Computed values

| formula | symmetry | method | elastic shear modulus [GPa] | modulus of elasticity in tension [GPa] | Poisson coefficient | density [g/cc] | incompressibility K [GPa] | universal anisotropy |
|---|---|---|---|---|---|---|---|---|
| ZnNiP₄O₁₂ | C2/c | r2SCAN+U | 41.7 | 105 | 0.26 | 3.48 | 69.5 | 0.49 |
| intermetallic RuPtGaAl | Pmmm | r2SCAN | 101 | 264 | 0.30 | 11.8 | 220 | 0.19 |